[r²SCAN+D3(BJ)] SrO4Cl2 (Ccce), sheet, 1 layer: electron effective mass = 0.88 m₀